First-principles data

With r2SCAN, we obtain for Sr(BF4)F in C2/c, no. 15 a formation energy of -3.5 eV per atom.
Calculations on Tl4SrZn3F12 in Im-3m, no. 229 with r2SCAN yield a formation energy of -2.5 eV per atom.